DFT results

We ran B2GP-PLYP-D3(BJ)//ωB97X-D3(BJ) on the gas-phase dissociative electron attachment e⁻ + GaMe3(PH3) → GaMe2(PH3)⁻ + CH3 (remark: not checked against measurements) and found that its thermochemical threshold energy at 0 K is 2.46 eV. We ran r2SCAN+rVV10 on rocksalt MgO with 2 Mg replaced by Be in a supercell of 16 formula units (pseudomorphic (111) film on TiN, one SQS supercell, P1 symmetry) (remark: not checked against measurements) and found that its strain energy relative to the stress-free cell is 7.1 meV per formula unit, its mean in-plane stress (positive if tensile) is 4.6 GPa and its imposed biaxial strain (positive if tensile) is 1.33 %. When NiCp2 adsorbed on Si(100)-(2×1), with one H on each dimer atom (coverage 0.85 × 10¹⁴ cm⁻², molecular state) is calculated with r2SCAN+rVV10 (remark: not checked against measurements; at best metastable, as a reacted form is lower in r2SCAN+rVV10), the adsorption energy (negative if bound) is -0.49 eV. When the gas-phase ion-pair formation e⁻ + Co(acac) → Co⁺ + acac⁻ + e⁻ (acac: acetylacetonato) is calculated with ωB97M-V//ωB97X-D3(BJ) (remark: not checked against measurements), the thermochemical threshold energy at 0 K is 8.43 eV. We ran scalar-relativistic LDA on an isolated pair of neutral Be and Sn atoms (lowest electronic state found, relative to the separate atoms) (remark: not checked against measurements) and found that its interaction energy (1.5 Å apart) is 5.259 eV, its interaction energy (1.6 Å apart) is 2.866 eV, its interaction energy (1.8 Å apart) is -0.028 eV, its interaction energy (2 Å apart) is -1.340 eV and its interaction energy (2.2 Å apart) is -1.791 eV. We ran r²SCAN on nickel diffusion by exchange with a vacancy in titanium disilicide (Fddd) (occupying the Ti lattice site, associated with a missing Ti atom, lattice constants in the order c > b > a) and found that its Bader charge of Ni (at the transition state) is -0.25 e, its magnetic moment of Ni (at the transition state) is 0.0 μB, its relaxation volume (at the transition state) is 0.3 Å³, its shortest Ni-Si distance (at the transition state) is 2.37 Å and its shortest Ni-Ti distance (at the transition state) is 3.05 Å. We ran HSE06 on a vacancy of B beside an adatom of H in free-standing monolayer h-BN (remark: not checked against measurements) and found that its formation energy when neutral (from H2 gas and α-B) is 7.63 eV. When the reaction PhEt* → cyclo[C(CHCH3)CHCHCHCHCH]* + H* on Ru(0001) (PhEt: ethylbenzene) is calculated with r2SCAN+rVV10//rev-vdW-DF2 (remark: not checked against measurements), the reaction energy (each species adsorbed separately) is -0.72 eV. When gaseous Ni(MeCp)2 (name: bis(methylcyclopentadienyl)nickel) is calculated with binary-encounter-Bethe (BEB) theory on Hartree-Fock orbitals with an ωB97M-V threshold (remark: not checked against measurements; Hartree-Fock's electronic state may differ from DFT's), the total electron-impact ionization cross section at 50 eV is 27.1 Å², the total electron-impact ionization cross section at 70 eV is 28.9 Å², the total electron-impact ionization cross section at 100 eV is 28.4 Å², the total electron-impact ionization cross section at 200 eV is 23.1 Å², the total electron-impact ionization cross section at 500 eV is 13.9 Å² and the total electron-impact ionization cross section at 1000 eV is 8.55 Å². We ran RPBE-D3//r2SCAN+rVV10 on O₃ on an amorphous Al₂O₃ film surface with [OH] = 7.2 nm⁻² (coverage 0.90 × 10¹⁴ cm⁻², molecular state) (remark: not checked against measurements; one small patch, and a learned potential made the glass; the surface is metastable, as it has a lower form) and found that its adsorption energy (negative if bound) is -0.40 eV. We ran PBE0-D3(BJ)//ωB97X-D3(BJ) on dissociative electron attachment to gas-phase BH₂(OH₂) producing BH₂⁻ and H₂O (remark: not checked against measurements; a ground state's spin is unsure; the neutral has a lower form) and found that its thermochemical threshold energy at 0 K is 0.26 eV. When the hydrogen-hydrogen pair (Hᵢ–Hᵢ) in wurtzite gallium(III) nitride (global-minimum configuration found for each charge state) is calculated with r²SCAN (remark: not checked against measurements), the relaxation volume (charge 0) is 5.0 Å³, the slope of the formation energy with tensile biaxial strain in the (001) plane (charge 0) is -109 meV/% and the slope of the formation energy with tensile strain under uniaxial stress along [100] (charge 0) is -37 meV/%. We ran HSE06 on r2SCAN+rVV10 geometries on non-polar orthorhombic (Pbcn) Hf0.5Zr0.5O2 with Te on 6.25% of the cation sites (stress-free, one quasi-random Hf15Zr15Te2O64 cell) (remark: not checked against measurements) and found that its energy relative to the polar Pca21 phase is 31.6 meV per formula unit. We ran unimolecular rate theory on ωB97M(2)//PBE0-D3(BJ) on gaseous SiCl3I (10 Pa in 100 Pa N₂) (remark: the same calculation in ωB97M-V missed its lab check on main-group rates) and found that its log10 of an upper bound on the total one-step unimolecular decomposition rate in s⁻¹ (100 °C) is -26.2, its log10 of an upper bound on the total one-step unimolecular decomposition rate in s⁻¹ (200 °C) is -17.6, its log10 of an upper bound on the total one-step unimolecular decomposition rate in s⁻¹ (300 °C) is -12.1, its log10 of an upper bound on the total one-step unimolecular decomposition rate in s⁻¹ (400 °C) is -8.4 and its temperature at which an upper bound on the total one-step unimolecular decomposition rate reaches 0.01 s⁻¹ is 710 °C. We ran binary-encounter-Bethe (BEB) theory on Hartree-Fock orbitals with an ωB97M-V threshold on gaseous Mo(NtBu)2H2 (name: bis(tert-butylimido)dihydridomolybdenum) (remark: not checked against measurements; Hartree-Fock's electronic state may differ from DFT's) and found that its peak total electron-impact ionization cross section is 29.5 Å² and its electron energy at the peak of the ionization cross section is 76 eV. We ran LAK on r2SCAN geometries on an O atom (neighbours Ga at 1.84 Å (which has 4 O), In at 2.06 Å (5 O), In at 2.15 Å (4 O); 3.1 Å from the defect) at an O vacancy (charge +1; the missing O was bonded to 2 In and 1 Ga; nearest metals In at 2.0 Å, In at 2.2 Å, Ga at 2.8 Å, Zn at 3.8 Å and Zn at 4.0 Å) in low-density amorphous InGaZnO₄ (5.53 g/cm³) (remark: a learned potential made the glass; this form is never the stable one in HSE06) and found that its net s spin on the atom (in its PAW sphere) is 0.008 electrons and its net p spin on the atom (in its PAW sphere) is 0.069 electrons. We ran ωB97M-V//ωB97X-D3(BJ) on the gas-phase ion-pair formation e⁻ + Cu(OMe) → Cu⁻ + OCH3⁺ (rearranged) + e⁻ (remark: not checked against measurements) and found that its thermochemical threshold energy at 0 K is 8.55 eV. We ran r2SCAN on r2SCAN+rVV10 geometries on the reaction Ge-O + HF → Ge-F + H-O of one molecule with one Ge-O bond in amorphous GeO2 (at one 1.73 Å bond picked for a low transition state, with the attacked Ge bonded to 4 O, and the leaving O to 2 Ge at an angle of 130° to the bond) (remark: the same calculation in r2SCAN+rVV10 missed its lab check on reaction energies; a learned potential made the glass; other bonds change too; the attacked bond doesn't fully break) and found that its reaction energy (from the free gas and the empty glass, negative if favourable) is -0.26 eV. When tetrakis(dimethylamido)hafnium adsorbed on a full inhibitor layer of aniline (bound by aniline + OH* → C6H6N* + H2O; 4.2 per nm²) on amorphous HfO₂ with 6.7 OH/nm² (surface cell area 1.19 nm²) is calculated with transition-state theory on r2SCAN+rVV10 (remark: not checked against measurements; one patch of a glass that a learned potential made; with estimated vibrations), the log10 of the rate constant of molecular desorption in s⁻¹ (150 °C) is 11.9. We ran r2SCAN+rVV10 on ZnCl₂ on the unpassivated (111) face of bixbyite-phase In₂O₃ (coverage 0.56 × 10¹⁴ cm⁻², molecular state) and found that its shortest bond from adsorbate Cl to surface In is 2.69 Å, its shortest bond from adsorbate Zn to surface O is 1.85 Å and its largest change in Zn-Cl bond length on adsorption is 0.368 Å. We ran HISS on chlorine substituting for oxygen in amorphous gallium zinc oxide with Ga:Zn = 5:1 (at an O site with original Ga–O bond lengths of 1.84, 1.92 and 1.96 Å) (remark: a learned potential made the glass; not checked against measurements; one site in one model) and found that its transition level below conduction band (+1/-1) is -0.12 eV. We ran r2SCAN with HSE06 band edges on an interstitial chlorine atom in zinc-blende aluminium arsenide (remark: a lower state may be missing) and found that its highest stable charge is 1 e and its lowest stable charge is -1 e. When rocksalt MgO with 6 Mg replaced by Be in a supercell of 16 formula units (single SQS, relaxed to zero stress) is calculated with HSE06 on r2SCAN+rVV10 geometries (remark: not checked against measurements; the rock-salt cell is probably only metastable; the rock-salt cell is far from its ideal form), the energy relative to 0.625 rock-salt MgO + 0.375 wurtzite BeO is 390.9 meV per formula unit. When the reaction Ru(tmm)(CO)3 → C7H5O3Ru* + H* (by C-H scission; Ru(tmm)(CO)3 = tricarbonyl(trimethylenemethane)ruthenium) at a full inhibitor layer of butylphosphonic acid (bound by BuPO3H2 → PC4H10O3* + ½ H2; 5.4 per nm²), less one molecule per cell, on bare W(110) (1.48 nm² cell, gas at 10 Pa) is calculated with transition-state theory on optB88-vdW//r2SCAN+rVV10 (remark: not checked against measurements; an unconfirmed saddle; the reference layer relaxed to a lower form; with estimated vibrations), the Arrhenius activation energy of the reaction from the adsorbed state (250 °C) is 1.76 eV, the log10 of the rate constant of the reaction from the adsorbed state in s⁻¹ (250 °C) is -6.6, the log10 of the reverse rate constant in s⁻¹ (250 °C) is 11.1 and the log10 of the reaction probability per collision (250 °C) is -19.6. When the gas-phase dissociative electron attachment e⁻ + ZrCl3(NMe2) → ZrCl3⁻ + NMe2 is calculated with B2GP-PLYP-D3(BJ)//ωB97X-D3(BJ) (remark: not checked against measurements; a ground state's spin is unsure; spin-contaminated), the thermochemical threshold energy at 0 K is 2.70 eV. We ran GGA-PBEsol on Mo substituting for Si at the coincidence interface of tetragonal MoSi₂(110) with N-terminated TiN(111) (antisite areal density 1/0.71 nm⁻², 4:9 coincidence-site supercell, twisted by 0.1°, with 0.9% and 0.6% strain on TiN) (remark: the same calculation in r2SCAN missed its lab check; an idealized interface, with no sites tried inside the TiN; the fracture surfaces are metastable) and found that its Rice-Wang change in the work of separation per antisite atom (negative if embrittling) (antisite atom on the TiN fracture surface) is -0.82 eV. When the gas-phase ion-pair formation e⁻ + SiMe3Et → SiMe3⁺ + C2H5⁻ + e⁻ is calculated with r2SCAN-D4//ωB97X-D3(BJ) (remark: not checked against measurements), the thermochemical threshold energy at 0 K is 10.14 eV. We ran rev-vdW-DF2 on r2SCAN+rVV10 geometries on the reaction Si-H + CH3OH → Si-OCH3 + H2 of one molecule with one Si-H bond in hydrogenated amorphous silicon carbonitride (SiCN:H) with 39% H (modelled as Si36N22C28H54) (at one 1.49 Å bond picked for a low product, with the attacked Si bonded to 1 H, 1 N and 2 C, and the leaving H to 1 Si) (remark: barely checked against measurements; the glass is a bond-switching model; probably about 0.2 eV too low, to judge by coupled cluster on molecules) and found that its transition-state energy (relative to the free gas and the empty glass) is 1.16 eV and its activation barrier (from the molecule's lowest state beside the bond) is 1.69 eV. We ran ωB97M-V/C-PCM//B3LYP-D4 on the wet-etch step in which aqueous OH⁻ and N(CH₃)₄⁺ together break the Si-Ge bond of the SiGe model Si(GeH₃)(OH)₂-GeH₃ (microsolvated by 3 additional H2O, c(preassociated etchant) = 1 mol/L, associative path) (remark: this method missed its lab check; ωB97M-V's barriers for Ge and SiGe are far above those from measured etch rates) and found that its Gibbs energy barrier at 25 °C (largest rise from the reactants or any minimum reached first) is 53.4 kJ/mol and its log10 of the Eyring rate per bond in s⁻¹ (25 °C, 1 mol/L of preassociated etchant) is 3.4. When initially bare α-quartz SiO2(0001), closed by siloxane bridges, after replacing 1.4 O per nm² by 2 F each (1.44 nm² cell) is calculated with RPBE//r2SCAN+rVV10, the shift of the vacuum level from the unmodified surface (against the potential deep in the slab) is 0.14 eV. When B1-phase GaN with Sc occupying 58.3% of cation sites (no applied stress, one SQS realization with cell contents Sc₂₈Ga₂₀N₄₈) is calculated with r2SCAN+rVV10, the effective coordination number of Ga is 5.9, the mean bond length of Ga is 2.162 Å, the effective coordination number of Sc is 6.0, the mean bond length of Sc is 2.210 Å, the effective coordination number of N is 5.9 and the mean bond length of N is 2.189 Å. When a full inhibitor layer of (dimethylamino)trimethylsilane (bound by SiMe3(NMe2) → SiC3H9* + C2H6N*) on Mo(110), with half a layer of O in threefold hollows (2×1) (1.82 nm² cell, 1.1 molecules per nm²) is calculated with r2SCAN+rVV10 (remark: sensitive to the site), the mean length of the Si-O bonds to the surface is 1.70 Å, the mean Bader charge of a molecule's largest adsorbed fragment is 0.84 e and the change in the cell's dipole moment from the uninhibited surface (positive if its positive end points outward) is 1.41 e Å.